Calculated properties

Within GGA-PBE, a neutral Hf-on-Sn antisite defect (Hf_Sn) in HfSnO4 (space group Cmmm) (24-atom supercell at +1.6% (100) epitaxial strain ({110} in tetragonal indexing), pure-element chemical potentials) (remark: doubtful) is found to have a formation energy of -5.57 eV.
Neutral interstitial Mg (Mg_i) in MgGeTi2O6 (space group R3) (40-atom supercell, elemental reference states) was studied in GGA-PBEsol, where its formation energy equals 0.35 eV.
A neutral N vacancy (next to 1 Ge and 2 Si) in GeSi5N8 (space group I-4) (28-atom cell, from the pure elements) was studied in RPBE (remark: doubtful: it includes the strain energy of another functional's geometry), where its formation energy equals 3.44 eV.
Within r²SCAN, a neutral P vacancy (next to 1 Ga and 3 In) in InGa2P3 (space group P63mc) (36-atom cell, from the pure elements) is found to have a formation energy of 2.37 eV.
A neutral Mo vacancy defect (Vac_Mo) (site 2 of 2) in WMo3C4 (space group Pmm2) (32-atom supercell, elemental reference states) was studied in GGA-PBE, where its formation energy equals 6.01 eV.
A neutral Sn vacancy (site 2 of 2) in TaSn4S10 (space group P-3m1) (45-atom cell, from the pure elements) was studied in PBE+rVV10L (remark: doubtful: it includes the strain energy of another functional's geometry), where its formation energy equals 6.25 eV.
Within GGA-PBE, a neutral In vacancy in InGa2AlO6 (space group R3) (40-atom cell, from the pure elements) is found to have a formation energy of 7.37 eV.
Within r2SCAN+D3(BJ), a neutral Zn-on-In antisite defect (Zn_In) (4-fold site) in rhombohedral indium zinc sulfide (space group R3m) (28-atom supercell, elemental reference states) is found to have a formation energy of 0.09 eV.
A neutral Ga vacancy defect (Vac_Ga) (next to 3 Ga, 4 Ge and 3 Si) in GaSiGe2 (space group P1) (32-atom supercell, elemental reference states) was studied in LDA (remark: doubtful), where its formation energy equals 0.82 eV.
A neutral Hg vacancy defect (Vac_Hg) in LiHg3 (space group P63/mmc) (24-atom supercell, Hg-rich conditions) was studied in PET-OMat-S (machine-learned potential), where its formation energy equals 0.22 eV.
Within GGA-PBE, a neutral As vacancy defect (Vac_As) (next to 6 Hf and 3 Ru) in Hf3Ru3BiAs2 (space group P3) (27-atom supercell, elemental reference states) (remark: doubtful: it includes the strain energy of another functional's geometry) is found to have a formation energy of 2.25 eV.
Within PET-MAD-S 1.6 (machine-learned potential), a neutral Ge vacancy defect (Va_Ge) in A15-type V3Ge (32-atom supercell, V-rich conditions) is found to have a formation energy of 2.92 eV.
A neutral Ga-on-La antisite defect (Ga_La) in lanthanum gallate (space group Imma) (30-atom supercell, elemental reference states) was studied in SevenNet-0 (machine-learned potential), where its formation energy equals 5.96 eV.
A neutral Mn vacancy defect (Vac_Mn) in spinel MnRh2O4 (28-atom supercell, elemental reference states) was studied in r²SCAN, where its formation energy equals 4.02 eV.
Within optB88-vdW, a neutral Ti vacancy defect (Vac_Ti) in C49-titanium disilicide (30-atom supercell, Si-rich conditions) (remark: doubtful: it includes the strain energy of another functional's geometry) is found to have a formation energy of 1.15 eV.
Within GGA-PBE, a neutral vanadium-on-Zn antisite defect (next to 4 Ti and 8 Zn) in TiVZn6 (space group P4/mmm) (32-atom supercell, elemental reference states) is found to have a formation energy of 0.66 eV.